| Crystal | Space group | System | Method | Remark | Result |
|---|---|---|---|---|---|
| Co$_{2}$Si$_{2}$Y | I4/mmm | at 5 GPa | PET-MAD-S 1.6 (machine-learned potential) | - | V/N 13.9 Å³/atom |
| Hg7S2Se2Te3 | R3m | - | Stillinger-Weber (force field) | - | elastic modulus C$_{44}$ 15.68 GPa; ν (Hill average) 0.351; longitudinal acoustic velocity (polycrystalline average) 2.963 km s⁻¹; S-wave velocity of the polycrystalline material 1.420 km s⁻¹; elastic Debye temperature θ$_{D}$ 154.0 K |
| Hf2Ti2PdCu | Cmmm | -3.6% biaxial strain in the (001) plane | CHGNet 0.3.0 (machine-learned potential) | doubtful: it relaxed to a cell whose proportions differ from the given one's by over 8% | V/N 17.3 Å³/atom |
| As$_{2}$Ga$_{3}$InN$_{2}$ | R3m | at 12 GPa | DFT (r2SCAN) | - | V/N 15.3 Å³/atom |
| Ag$_{2}$Hg$_{2}$S$_{4}$Ti | I$\bar{4}$2m | - | hybrid DFT (HSE06) | doubtful: it relaxed to a cell whose proportions differ from the given one's by over 8% | V/N 24.8 Å³/atom |
| BaP$_{10}$Si$_{7}$ | P1 | - | PET-OMat-S (machine-learned potential) | - | wavenumber of the lowest-lying optical phonon at the Brillouin zone centre (negative if imaginary) 49.50 cm-1 |
| GeNi$_{2}$S$_{4}$ | Fd$\bar{3}$m | (001)-plane biaxial strain: +1.5% | PET-OMat-S (machine-learned potential) | - | V/N 17.3 Å³/atom |
| Co$_{2}$Ga$_{3}$Mg$_{2}$ | C2/m | - | SevenNet-l3i5 (machine-learned potential) | - | Voigt–Reuss–Hill shear modulus 26.97 GPa; Hill-averaged Young's modulus 73.30 GPa; ν (Hill average) 0.359; longitudinal acoustic velocity (polycrystalline average) 4.636 km s⁻¹; S-wave velocity of the polycrystalline material 2.176 km s⁻¹; elastic Debye temperature θ$_{D}$ 291.6 K |
| Co$_{4}$MgZn$_{3}$ | P4/mmm | - | DFT (PBEsol) | doubtful: the cell is unstable against strain in DFT | elastic modulus C$_{44}$ 94.44 GPa; ν (Hill average) 0.352 |
| La$_{2}$LuMg$_{3}$N$_{3}$O$_{3}$ | C2/m | - | hybrid DFT (HSE06) | - | heat of formation -1.96 eV per atom |
| SrSi2-type BaSi$_{2}$ | - | - | PET-OMAD-S (machine-learned potential) | - | wavenumber of the lowest-lying optical phonon at the Brillouin zone centre (negative if imaginary) 58.36 cm-1 |
| As$_{4}$Fe$_{2}$MoTi | Pm | - | PET-OMat-S (machine-learned potential) | - | wavenumber of the lowest-lying optical phonon at the Brillouin zone centre (negative if imaginary) 91.01 cm-1 |
| Pd$_{3}$Pt$_{3}$Y$_{2}$ | Pmmm | fixed Sc$_{2}$Pt$_{3}$Pd$_{3}$ cell | DFT (PBEsol) | - | near-Fermi-level density of states (DOS, window half-width ≈ 0.2 eV) 0.684 states/eV per atom |
| BaInP | P6$_{3}$/mmc | fixed BaAgP cell | hybrid DFT (HSE06) | - | near-Fermi-level density of states (DOS, window half-width ≈ 0.2 eV) 0.244 states/eV per atom |
| Nb2SSeTe2 | P3m1 | - | SCAN+rVV10 | - | near-Fermi-level density of states (DOS, window half-width ≈ 0.4 eV) 0.728 states/eV per atom |
| Co$_{2}$Ni$_{3}$Ru | P3m1 | - | rSCAN | - | magnetic moment 1.13 μB per atom |